Simulation summary

formula  system  functional  remark  result
Ta2O5 in the amorphous state  reaction Ta-O + CH3OH → Ta-OCH3 + H-O of one molecule with one Ta-O bond, minimum over the sampled bonds of this type  r2SCAN+rVV10  this method missed its lab check on reaction energies; a learned potential made the glass; the search is unsure in glasses with a metal; the attacked bond doesn't fully break  reaction energy (from the free gas and the empty glass, negative if favourable) -0.78 eV
the reaction Co(EtCp)2* → Co(EtCp)* + (EtCp)* on Co(0001)  -  r2SCAN+rVV10//rev-vdW-DF2  this method puts whole depositions too far uphill  reaction energy (each species adsorbed separately) -1.42 eV
fluorinated monoclinic HfO2(-111), with 18.3 F per nm²  ligand transfer F* + B(OCH3)3 → OCH3* + BF(OCH3)2, which hands OCH3 to a top Hf atom (originally bonded to 5 F and 3 O), 1.31 nm² cell  rev-vdW-DF2//r2SCAN+rVV10  not checked against measurements; other bonds change too; the product has a lower form; the starting site has a lower form; the surface is metastable, as it has a lower form  reaction energy (from the separated reactants to the separated products) 0.07 eV; desorption energy of the gaseous product 0.26 eV
reaction hfac* + O* → CF3C(O)CC(CF3)O* + OH* on Rh(100)  hfac: hexafluoroacetylacetonate  rev-vdW-DF2  not checked against measurements  reaction energy (each species adsorbed separately) -0.29 eV
bare Ta(110) surface  reaction NH2* → NH* + H* (ligand's decomposition on a metal; following NH3 → NH2* + H), A = 1.23 nm² per surface cell  r2SCAN+rVV10  not checked against measurements  reaction energy -1.73 eV; reaction energy (to the product, at the best site found) -1.88 eV
β-Si3N4(0001) surface with 6.0 OH/nm² and 6.0 NH/nm²  reaction O-H* + Si2Cl6 → O-Si(SiCl3)Cl2* + HCl (first ligand exchange; SiCl3 = trichlorosilyl), in-plane supercell area of 1.50 nm²  r2SCAN+rVV10  not checked against measurements  reaction energy (from the separated reactants to the separated products) -0.48 eV
the reaction Ru(CH2CHCHCH2)(PhEt)* + O* → Ru(cyclo[C(CHCH3)CHCHCHCHCH])(CH2CHCHCH2)* + OH* on Ru(0001)  PhEt: ethylbenzene  r2SCAN+rVV10//rev-vdW-DF2  this method puts whole depositions too far uphill; a bond is so stretched that an adsorbate may be little more than its pieces; an adsorbate's ring lies on the surface, and has nearly left its metal  reaction energy (each species adsorbed separately) -0.51 eV
the reaction MoNBr2* → MoBr2* + N* on Mo/N-terminated β-Mo2N(001)  -  RPBE//rev-vdW-DF2  this method puts whole depositions too far uphill  reaction energy (each species adsorbed separately) 0.10 eV